With RPA+ on HSE06's orbitals, we obtain for silver diffusing interstitially in orthorhombic Si2N2O (q=0, unpaired electrons: 1) (remark: The program warned of lost_moment; this method missed its lab check) an E_mig for diffusion along [0 0 1] of 0.50 eV. Calculations on a NZP-type CaZr4(PO4)6(0001) slab (outermost layer Zr, subsurface 3 O) with r²SCAN yield an unoccupied surface-state position below the conduction band edge of 0.26 eV and an isotropic part of the surface stress tensor (positive for tension) of 2.6 N/m.